Computed values

* CaZn₇O₈ in P3m1, trigonal, (112̄0) face: r²SCAN E_vac − E_VBM 5.5 eV